[HISS] P on Si's site with added H near the interface of SiO2 on the polar faces of 4H-SiC, 5.8 Å into the 4H-SiC from interface 1, the Si face, (0001), of 4H-SiC against SiO2 (remark: one site in one model; the passivant doesn't stay bonded at the defect; the same calculation in HSE06 missed its lab check): position of the +2/0 charge transition level relative to the valence-band maximum of 4H-SiC = 1.72 eV